r2SCAN+rVV10 gives InSb3Te6 (P2_1/m) an elastic constant C11 of 37.5 GPa, an elastic constant C12 of 15.5 GPa, an elastic constant C13 of 21.9 GPa, an elastic constant C22 of 70.0 GPa, an elastic constant C23 of 19.0 GPa and an elastic constant C33 of 32.4 GPa. r²SCAN predicts that Sc5PtAg4 (P4/mmm) has an elastic constant C11 of 134 GPa, an elastic constant C12 of 82.6 GPa, an elastic constant C13 of 81.0 GPa, an elastic constant C33 of 127 GPa, an elastic constant C44 of 47.5 GPa and an elastic constant C66 of 45.2 GPa.